Simulation summary

When KYbSiS4 in P21 is calculated with r²SCAN (remark: without LO-TO splitting), the highest phonon wavenumber at q = 0 (without LO–TO splitting) is 547 cm⁻¹.
We ran r²SCAN on Ba1 O14 P4 Sc2 in P-1, No. 2 (remark: without LO-TO splitting) and found that its highest phonon wavenumber at q = 0 (without LO–TO splitting) is 1219 cm⁻¹.
When NaMg2(SO3)2(OH)·H2O in P-1, No. 2 is calculated with r2SCAN+rVV10 (remark: without LO-TO splitting), the highest phonon wavenumber at q = 0 (without LO–TO splitting) is 3665 cm⁻¹.
We ran r²SCAN on Ba2 Cu5 La1 S6 in C2/m, No. 12 (remark: without LO-TO splitting) and found that its highest phonon wavenumber at q = 0 (without LO–TO splitting) is 374 cm⁻¹.